When the complex formed by an oxygen vacancy and a hydrogen interstitial defect in cubic Sc₂O₃ (Ia3̄, cubic) (charge +1, C1 symmetry, local vibrational mode: the 3rd highest of 3) is calculated with r²SCAN (remark: the H fills the vacancy), the KE(defect H)/KE(mode) is 0.90 and the vibration angle of the defect's H atom from a ⟨110⟩ direction is 14 deg.
We ran r²SCAN on an O atom (bonded to 4 In; 3.07 Å from the defect) at an O vacancy holding one H (charge +1; as H on metal; the missing O was bonded to 3 In and 1 Ga; nearest metals Ga at 1.9 Å, In at 2.3 Å, In at 2.5 Å, In at 2.8 Å and In at 3.5 Å) in non-crystalline In–Ga–Zn oxide with [In]:[Ga]:[Zn] = 10:1:1 (remark: such values missed their lab check; a learned potential made the glass) and found that its C_Q (e²qQ/h) of ¹⁷O is 1.85 MHz and its electric field gradient asymmetry parameter is 0.32.
When a struck Ga lattice atom in ordered In₀.₅Ga₀.₅As (CuAu-type ordered zincblende, As_4 first-neighbour shell, 144 atoms, T = 0 K, direction about 3° from [100] and 51° to the closest bond, passing 1.9 Å from the As atom 4.5 Å ahead, one MD run with a 17.2 eV recoil) is calculated with RPBE on r2SCAN geometries (remark: not checked against measurements), the stored energy E_stored of the displacement damage after structural relaxation is 4.06 eV.
We ran r2SCAN ΔSCF on r2SCAN+rVV10 geometries on a Si atom (bonded to 4 O) of intact adsorbed Si(OEt)4 on bare Al(111) (coverage 0.91 per nm²) (remark: its lab check passed, but had no case like this; the hole is probably overscreened in this small cell) and found that its Si 2p3/2 core-level binding energy relative to EF (calibrated against one experimental peak) is 103.80 eV.
When the Al(001)/P4mm-PbZr₀.₅Ti₀.₅O₃(001)/Al(001) junction in short circuit (16 cation planes thick, ending in (Zr,Ti)O2 below and PbO above, ordered alloy, fcc Al strained to fit the film, abrupt single-domain model, polarized away from the top interface) is calculated with RPBE on r2SCAN+rVV10 geometries (remark: not checked against measurements), the out-of-plane electric field in the film (negative when opposite to the polarization) is -1.8 MV/cm.
We ran DD-r2SCAN on the complex formed by an arsenic substitutional and a nitrogen substitutional in Ge (most stable geometry for each charge state) and found that its lowest principal elastic dipole moment at charge 0 (positive sign: defect expands the lattice) is -15.7 eV, its intermediate principal elastic dipole component, charge 0 (sign convention: positive = expansive) is -15.7 eV and its P1 in the 0 charge state (elastic dipole principal values ordered P1 ≥ P2 ≥ P3, positive for dilatation of the crystal) is 5.6 eV.
We ran LAK on r2SCAN geometries on an In atom (bonded to 5 O; 3.95 Å from the defect) at an O vacancy (charge +2; the missing O was bonded to 2 Ga and 1 Zn; nearest metals Ga at 1.8 Å, Zn at 1.9 Å, Ga at 2.7 Å, Ga at 2.7 Å and Ga at 3.4 Å) in non-crystalline In–Ga–Zn oxide with [In]:[Ga]:[Zn] = 2:1:1 (remark: such values missed their lab check, which had only other elements; a learned potential made the glass) and found that its ¹¹⁵In quadrupolar coupling constant C_Q is -306 MHz.
When an intermediate in the gas-phase formation of ZrH₂Cl₂ and BH₂Cl from ZrHCl₃ and BH₃ via ligand exchange (spin multiplicity 1, containing both the breaking and the forming bonds) is calculated with ωB97X-D3(BJ), the distance between the Zr and Cl atoms whose bond is broken in the reaction is 2.53 Å, the Mayer bond order for the zirconium–chlorine bond that undergoes cleavage in the reaction is 0.56, the distance between the B and H atoms whose bond is broken in the reaction is 1.24 Å, the Mayer bond order for the boron–hydrogen bond that undergoes cleavage in the reaction is 0.76, the Zr–H separation for the bond created by the reaction is 2.17 Å and the Zr-H Mayer bond order (bond formed by the reaction) is 0.20.
When a vacant oxygen site near the boundary between the Al₂O₃ overlayer and indium-terminated InP(001) (1.1 Å into the amorphous Al2O3 from interface 1, the upper cation-terminated (001) face of InP against Al2O3, at a site bonded to 2 Al + 1 In) is calculated with HSE06 (remark: one site in one model), the net spin magnetic moment in charge state +2 is 0.00 μ_B and the minimum Al-In distance across the vacancy (q = +2) is 4.43 Å.
We ran HSE06 on substitutional aluminum on the yttrium site in cubic Y₂O₃ (Ia3̄, cubic) (charge -1, spin 1/2, on the Y site with 6 O at a mean 2.28 Å, about C1 symmetry, nucleus: Y with 6 O at 2.22 to 2.47 Å, 3.77 Å from the atom with the most spin) (remark: hardly checked against measurements for such a metal; the orbital term is left out, and may be large; the isotropic part lacks core polarization) and found that its ⁸⁹Y principal hyperfine coupling constant (smallest in magnitude) is -44.0 MHz, its intermediate-magnitude principal value of the ⁸⁹Y hyperfine tensor is -45.7 MHz and its largest-magnitude principal component of A(⁸⁹Y) is -57.7 MHz.
When GaAlAs2 (P-4m2) with Mg on 3.12% of the Ga sites (3.4×10²⁰ cm⁻³) (ordered alloy, periodic array of neutral dopants, at the undoped r2SCAN lattice, no spin-orbit coupling) is calculated with LAK on r2SCAN geometries (remark: not checked against measurements), the band velocity at EF normalised to the undoped value after correction for band folding by the dopant array is 0.94, the Fermi-surface spectral weight of the unfolded band is 92 %, the Mg character of the band at the Fermi surface is 0.6 % and the replaced-atom character of the undoped band at the Fermi surface is 0.5 %.
When an O vacancy with 2 F atoms added near the interface between orthorhombic HfO₂(100) and amorphous SiO₂ (0.3 Å from interface 1, on the orthorhombic HfO₂ side) is calculated with HSE06 (remark: one site in one model; a metastable level; involves a charge at which the stack's own anions bond to each other; this method missed its lab check), the position of the +2/+1 level above the valence-band top of orthorhombic HfO₂ is 1.76 eV.
When the ligand transfer F* + CH3COOH → CH3COO* + HF, which hands CH3COO to a top Li atom (originally bonded to 5 F) on (100) surface of LiF (periodic surface cell, 1.18 nm² in area) is calculated with ωB97M-V//r2SCAN+rVV10 (remark: not checked against measurements), the reactant adsorption energy before reaction (negative means binding) is -0.60 eV.
We ran r2SCAN on r2SCAN+rVV10 geometries on a surface C atom (bonded to 3 Si, and to Si of the adsorbate; level with the adsorbate-free surface's top heavy atom) beside reacted SiH4 (split into SiH3 (on C) and H (on Si)) on bare 4H-SiC(11-20) (coverage 0.93 per nm²) (remark: other products may be lower) and found that its net Bader charge of the carbon atom in the ground state is -2.74 e and its Bader charge of C with the core hole (hole charge included) is -2.38 e.
We ran r²SCAN on vacancy-mediated copper diffusion in Pd₂Si (P6̄2m, hexagonal) (occupying the Pd lattice site, associated with a missing Pd atom) and found that its copper Bader net charge in the minimum-energy state is 0.08 e, its local magnetic moment on Cu in the most stable configuration is 0 μ_B, its relaxation volume Ω_rel of the lowest-energy state is -5.1 Å³, its closest Cu-Si contact in the lowest-energy structure is 2.42 Å and its closest Cu-Pd contact in the lowest-energy structure is 2.70 Å.
When the complex formed by substitutional silicon on the germanium site and a germanium vacancy in rutile GeO₂ (charge -2, C1 symmetry, atom: the defect's Si, with 6 O as neighbours) is calculated with HSE06 at r2SCAN's lattice, the largest wavenumber from the one-atom partial Hessian (rest of the lattice frozen) is 555 1/cm.
When Ti-doped polar orthorhombic ZrO₂ (Pca2₁) with Ti on 12.5% of cation sites ((111)-oriented film at 0% epitaxial strain, biaxial, one Zr₂₈Ti₄O₆₄ special quasirandom structure, uniform switching in which polar layers become spacers and vice versa) is calculated with r²SCAN (remark: the same calculation in r2SCAN+rVV10 missed its lab check; real films switch at far lower fields), the intrinsic coercive field from max. dE/dP along the path, forward switching is 6.1 MV/cm and the intrinsic coercive field for backward switching, from the steepest slope of the energy path is 6.5 MV/cm.
We ran RPBE + transition-state theory with a kT/h prefactor on a Si dangling bond backed by three Si atoms near the interface of SiO₂ on Si₀.₇₅Ge₀.₂₅(001) under strain to Si (0.8 Å into the Si0.75Ge0.25 from interface 2, total charge 0, reaction: Si-H + NH3 → Si-NH2 + H2) (remark: one path at one site in one model; not checked against measurements) and found that its base-10 logarithm of the zero-point-corrected forward rate in s⁻¹ at 125 °C is 3.3, its base-10 logarithm of the zero-point-corrected forward rate in s⁻¹ at 400 °C is 7.5, its log10 kr (s⁻¹, ZPE-corrected, T = 125 °C) is 2.0 and its log10 kr (s⁻¹, ZPE-corrected, T = 400 °C) is 6.7.
When a normally bonded Si-Si pair close to the interface in SiO₂-on-Si(001) model 3 (1.6 Å into the Si from interface 1, total charge 0, reaction: Si-Si + NH3 → Si-NH2 + H-Si) is calculated with HISS (remark: one path at one site in one model; not checked against measurements), the ETS − EIS is 2.99 eV, the energy of the transition state relative to the final state is 1.89 eV and the energy change of the reaction (products minus reactants) is 1.10 eV.
We ran LAK with a full core hole on r2SCAN geometries on an O atom (neighbours Ga at 1.83 Å (which has 4 O), Zn at 1.93 Å (4 O), Ga at 2.10 Å (5 O)) in amorphous gallium zinc oxide with an atomic Ga:Zn ratio of 2:1 (sample 6, generated by quenching, no defect introduced, smeared by 1 eV, energy axis anchored to the peak position measured for ZnO) (remark: not checked against measurements; a learned potential made the glass) and found that its absolute height of the 1st of 2 peaks in the oxygen K-edge absorption spectrum is 0.95 Mb and its oxygen K-edge photoabsorption cross section at peak 2 of 2 is 0.89 Mb.
When Ir on In's site in bixbyite In2O3 (Ia-3) (on the In site with 6 O neighbours at a mean 2.18 Å, net spin 1 μB at charge +1 and 0 μB at charge 0) is calculated with HISS (remark: the carrier changes its orbital on the way; such barriers missed their lab check, and real ones can be far lower), the height of the crossing point above the initial-state minimum in the configuration coordinate diagram, electron capture at q = +1 is 0.01 eV and the Marcus barrier for conduction-band electron capture by the +1 charge state is 0.01 eV.
We ran r2SCAN+rVV10//rev-vdW-DF2 on adsorbed SiCl₄ → adsorbed SiCl₃ + adsorbed Cl on Co/Si-terminated CoSi(100) bearing 3.2 Me-amd ligands per nm² (1.56 nm² cell, Me-amd: N,N'-dimethylacetamidinate) (remark: the same calculation in rev-vdW-DF2 missed its lab check on clean surfaces' barriers; the layer has a lower arrangement that the search missed; the barrier may be too low, as DFT didn't follow the whole path; a lower path may have been missed; the slab's lower magnetic state isn't used) and found that its activation barrier relative to the adsorbed reactant is 0.55 eV.
We ran r2SCAN+rVV10//rev-vdW-DF2 on SiH₃CH₃ adsorbed on Si-terminated NbSi₂(101̄2) precovered with 16.3 F per nm² (slab area 1.53 × 10⁻¹⁴ cm² per cell) (remark: the same calculation in rev-vdW-DF2 missed its lab check on clean surfaces; the surface itself rearranges; it may split as it lands; the layer has a lower arrangement that the search missed; may include a further rebuilding of the surface) and found that its ΔE_ads (negative for stable adsorption) is -0.33 eV.
We ran HSE06 on r2SCAN geometries on an H on metal at an O vacancy holding one H (charge +1) in underdense amorphous InGaZnO₄ of density 4.75 g/cm³ (remark: such values missed their lab check, which had only other elements; a learned potential made the glass; some sites include a lasting rearrangement of the glass) and found that its mean magnitude of the ²H quadrupolar coupling constant C_Q over 24 sites is 0.059 MHz, its ²H nuclear quadrupole coupling constant C_Q (absolute value, minimum over 24 sites) is 0.029 MHz, its highest absolute value of C_Q(²H) across 24 sites is 0.084 MHz and its ²H NQCC (C_Q) magnitude scatter (1σ, N = 24 sites) is 0.015 MHz.
We ran r2SCAN+rVV10 on the O interstitial at the 180° domain wall on (100) in polar orthorhombic (Pca21) Hf₀.₅Zr₀.₅O₂ (opposite tetragonal pattern on the two sides of the wall, polar layers matched, alternating cation layers along c, in the -2 charge state, at (0, 0, 0.5) of the non-polar parent cell, 51 Å² wall area per defect, oxygen crosses the cation plane during wall motion) (remark: not checked against measurements) and found that its domain-wall motion barrier without the defect, for the same wall area is 0.112 eV.
When the fourth intermediate in the aqueous cleavage of the Si-N bond of SiF3-NHSiH3 (a cluster model of silicon nitride) by HF2⁻ with NH4⁺ (3 further explicit waters, etchant at 1 mol/L, its parts already together, associative path; at this point: adduct) is calculated with B3LYP-D4/C-PCM, the internuclear distance of the scissile Si–N bond to the leaving group is 1.970 Å, the internuclear separation R(Si–O) of the new bond is 1.772 Å and the angle subtended at the central atom by the added group and the leaving group is 89 deg.
When an O atom (neighbours Ga at 2.04 Å (which has 5 O), In at 2.14 Å (5 O), Zn at 2.18 Å (4 O), In at 2.29 Å (6 O); 2.96 Å from the defect) at an O vacancy (charge +2; the missing O was bonded to 4 In; nearest metals In at 2.2 Å, In at 2.6 Å, In at 2.7 Å, In at 3.1 Å and In at 3.6 Å) in non-crystalline In–Ga–Zn oxide with [In]:[Ga]:[Zn] = 3:1:1 (1 eV smearing, energy calibration from the experimental ZnO peak position) is calculated with r2SCAN with half a core hole (remark: not checked against measurements; a learned potential made the glass), the absolute height of the 1st of 3 peaks in the oxygen K-edge absorption spectrum is 1.28 Mb, the oxygen K-edge photoabsorption cross section at peak 2 of 3 is 0.98 Mb and the O K-edge absorption cross section at the 3rd of 3 peaks is 0.41 Mb.
We ran rev-vdW-DF2 on Al(CH₃)₂Cl* → Al(CH₃)Cl* + CH₃* on the (110) face of IrAl, Al/Ir-terminated, with 9.8 F nm⁻² preadsorbed (slab area 1.02 × 10⁻¹⁴ cm² per cell) (remark: the layer has a lower arrangement that the search missed; the barrier may be too high, as the path starts above the reactants' lowest state; the saddle has no imaginary mode on a rigid slab; the surface itself rearranges; the layer rearranges into a higher form than its reference, and a lower one may exist; the search may have missed a lower arrangement of the layer; may include a further rebuilding of the surface; an earlier saddle may be higher; further bonds break past the saddle) and found that its Al-C bond length in the transition state (breaking bond) is 3.17 Å, its net atomic Bader charges summed over the adsorbate in the transition state is 0.74 e and its zero-point energy correction to the forward activation energy is -0.07 eV.
We ran HSE06-D3(BJ)//r2SCAN+rVV10 on the reaction PH3(g) + Cl* → PH2* + HCl(g) (exchange with a surface group; the molecule's H atom bonds to the surface group's Cl atom, and the rest of the molecule stays on the surface) at a surface Ga atom on otherwise clean GaAs(001) c(4×4)α (H on a neighbouring As, middle dimer of its block, 1.28 nm² cell) (remark: not checked against measurements; includes a rearrangement after desorption) and found that its E_des of the gaseous product is -0.11 eV.
We ran PBEsol on the band of the C-H stretch of CH2 bonded to C and N (the higher in wavenumber of 2 such; 3 modes per cell) at the reacting site after the step N-H* + Hf(NEtMe)4 → N-Hf(NEtMe)3* + HNEtMe on Si(100)-(2×1) surface made up of H–Si–Si–NH₂ dimers with all NH₂ groups on one side of the row (computational cell 1.2 nm² in area) (remark: the product may have lower forms) and found that its intensity-weighted centroid of the harmonic frequencies is 2928 1/cm.
We ran LDA on tetragonal (P42/nmc) HfO2 with Sr on 6.25% of the cation sites and compensating vacancies on 3.12% of the O sites (clamped to the polar phase's (111) plane at 0% biaxial strain, in its own lowest orientation, one quasi-random Hf30Sr2O62 cell) (remark: the same calculation in r2SCAN+rVV10 missed its lab check; the tetragonal cell is distorted, and is tetragonal only on average) and found that its relative energy with respect to the ferroelectric Pca2_1 film is -21.8 meV per formula unit.
We ran r2SCAN+rVV10//rev-vdW-DF2 on the splitting of adsorbed SiH₂N(CH₃)₂ into adsorbed SiHN(CH₃)₂ and one hydrogen adatom on the silicon-terminated (210) face of HfSi (axis lengths b < c < a) (remark: not checked against measurements) and found that its ΔrE for separately adsorbed species is 0.11 eV.